Computed values

Ir$_2$Ti$_2$Ca (I4/mmm, tetragonal) | PBEsol | ΔH$_f$ -0.66 eV/atom